Calculated properties

Crystal	Symmetry	Case	Theory	Remark	Result
C	Fd-3m	Tc on C's site, charge 0, spin 1/2, about D2d symmetry	r2SCAN on HSE06 geometries	-	total net spin on carbon atoms 0.24 electrons; total net spin on technetium atoms 0.76 electrons
4H-SiC	-	C_Si–F_C, 4H crystal, complex on hexagonal (h) silicon and cubic (k) carbon sites, Q = +2, electron spin 1/2, roughly Cs geometry	DD-PBE0 on HSE06 geometries	-	total net spin on carbon atoms 0.67 electrons; total net spin on fluorine atoms 0.03 electrons; total net spin on silicon atoms 0.30 electrons
monoclinic ZrO2	P2_1/c	C_O–Cl_O, q = 0, S = 1/2, 4-fold and 3-fold coordinated O sites with mean Zr–O distances of 2.21 and 2.09 Å, approximate C1 symmetry	PBEsol on HSE06 geometries	this charge is never the stable one	total net spin on carbon atoms 0.60 electrons; total net spin on chlorine atoms 0.11 electrons; total net spin on oxygen atoms 0.13 electrons; total net spin on zirconium atoms 0.16 electrons
o-HfO2	Pca2_1	C_O–Y_Hf, S = 1/2 center of charge 0 and roughly C1 symmetry, on the O site coordinated by 4 Hf at 2.18 Å on average	PBEsol on HSE06 geometries	the electron may be partly the host's own	total net spin on carbon atoms 0.60 electrons; total net spin on hafnium atoms 0.10 electrons; total net spin on oxygen atoms 0.27 electrons; total net spin on yttrium atoms 0.03 electrons